Calculated properties

Calculations on the (010) surface plane of monoclinic BaAgSbSe3 (No. 11) (4.2 Å thin film) with HSE06 hybrid DFT (remark: doubtful: it includes the strain energy of another functional's geometry) yield a surface energy γ of 0.31 J m-2. With DFT-LDA, we obtain for orthorhombic Sc6Zn5Sn (No. 65) (remark: doubtful: it includes the strain energy of another functional's geometry) a ΔHf of -0.45 eV per atom. With HSE06 hybrid DFT, we obtain for the (100) surface plane of tetragonal NbCu2 (No. 139) (6.8 Å thin film) a calculated band gap of 0.00 eV. Calculations on I substituting for Se (site 2 of 4) in InGa3Se4 (Pmm2) (1 in 16) with HSE06+D3(BJ) yield a calculated maximum gap around the Fermi energy of 1.122 eV and a calculated gap between the highest occupied and lowest unoccupied levels of 0.000 eV. With r²SCAN+SOC, we obtain for trigonal WMoCu2Al8 (No. 149) a density of states within about 0.4 eV of the Fermi energy of 0.538 states/eV per atom. Calculations on MgCdZnTe3 (Imm2) with PET-OMat-S (machine-learned potential) yield a ΔHf of -0.60 eV per atom. Calculations on the neutral V_{P} defect (site 1 of 2) in tetragonal Y4P3Se (No. 139) (supercell of 32 atoms) with HISS yield a density of states within about 0.4 eV of the Fermi energy of 0.215 states/eV per atom. Calculations on the (11-20) surface plane of rhombohedral BaPdInGa (No. 160) (8.9 Å thin film) with SevenNet-l3i5 (machine-learned potential) yield a surface energy γ of 0.51 J m-2. Calculations on the neutral V_{Au} defect in trigonal Y3AuAl3Si2 (No. 157) (supercell of 54 atoms) with DFT (PBEsol) yield a density of states within about 0.4 eV of the Fermi energy of 0.430 states/eV per atom. With optPBE-vdW, we obtain for hexagonal BaRh3Ge2 (No. 191) a density of states within about 0.4 eV of the Fermi energy of 0.363 states/eV per atom. With TM, we obtain for the (10-10) surface of ZrNb2CN2 (P-3m1) (5.5 Å film) a density of states within about 0.2 eV of the Fermi energy of 0.534 states/eV per atom. Calculations on the Pb_{Ge} defect in hexagonal La10Ge3As3 (No. 189) (substitution level 1/6) with MACE-MPA-0 (machine-learned potential) yield an energy of substitution of 0.59 eV.